First-principles data

BaCaMgSb2 (Cmc21) / HSE06 with spin–orbit coupling / undoped carriers of each sign (300 K): 2.5e+13 per cm³ / undoped carriers of each sign (600 K): 3.7e+16 per cm³ / undoped carriers of each sign (900 K): 5.9e+17 per cm³